Computed values

P63/mmc Ti3SiC2(0001) on I4122 CdAs2(100)
functional: r2SCAN+rVV10 with HSE06 band edges
remark: this method failed a lab check: a barrier's change between two metals on one substrate
Schottky barrier Φn: 0.09 eV
Schottky barrier Φp: 0.82 eV